Simulation summary

Calculations on K2PtCl6-type Rb2HfCl6 with PBE (remark: without LO-TO splitting) yield a highest phonon wavenumber at q = 0 (without LO–TO splitting) of 318 cm-1.
Calculations on lead hafnium ruthenium oxide (Pb2HfRuO6) [No. 123] with AM05 yield a net magnetization of 0.16 μ_B/atom.